Simulation summary

Calculations on a (001) slab of BaY₃Ru (about 13 Å thick (on the ordered crystal's own axes)) with vdW-DF-cx yield a work function of 1.4 eV. With DFT (LDA), we obtain for the (100) surface of Sc2ZnAl2 (space group P4/mbm) (6.5 Å film) a work function of 3.5 eV. Calculations on the (010) facet of Pd₂InSb (space group P2₁/c, No. 14) (9.4 Å film) with DFT-PBEsol (remark: doubtful: this method may have relaxed the cell to another structure than the given one) yield a work function of 4.3 eV. Calculations on the (110) facet of LaGa₄Al (space group Cmcm, No. 63) (4.3 Å film) with DFT-HSE06 yield a work function of 3.3 eV. Calculations on the (110) facet of RuPt₈ (space group I4/mmm, No. 139) (5.9 Å film) with DFT-PBEsol yield a work function of 5.7 eV. Calculations on a (100) slab of CoAu₂Zn₅ (about 8 Å thick (on the ordered crystal's own axes), with Ag for the outermost Au) with DFT-r2SCAN (remark: doubtful: the cell isn't fully relaxed) yield a work function of 4.3 eV. Calculations on the (110) facet of ordered Sr₀.₅Ca₂.₅Zn₂ (space group P4/mmm, No. 123) (5.2 Å film) with DFT-HSE06 yield a work function of 2.9 eV. Calculations on a (110) slab of NiAu₂Zn (about 8 Å thick, with Ag for the outermost Au) with WC yield a work function of 4.3 eV. With DFT-PBEsol, we obtain for the (001) facet of Fe₄Pt₃Pd₂ (space group C2/m, No. 12) (23.0 Å film) a work function of 4.9 eV. Calculations on the (001) facet of CuTeSe (space group P2₁3, No. 198) (6.3 Å film) with DFT-PBEsol yield a work function of 5.1 eV. With TM, we obtain for the (101̄1) facet of Pd₂Ni₂Zn₃ (space group R3̄m, No. 166) (7.0 Å film) a work function of 4.3 eV. Calculations on the (100) surface of Zr2PdH2 (space group I4/mmm) (6.3 Å film) with DFT-PBEsol yield a work function of 4.1 eV.